Simulation summary

a vertical PtSeS/MoS2 heterostructure of monolayers was studied in r²SCAN+rVV10 with HSE06 band edges (remark: this method failed a lab check: barrier for holes), where its valence band offset ΔE_v (positive if lower in the top layer) equals 0.449 eV. In2Se3-oct on SnS2 was studied in r²SCAN+rVV10 with HSE06 band edges (remark: this method failed a lab check: barrier for holes), where its valence band offset ΔE_v (positive if lower in the top layer) equals -0.491 eV.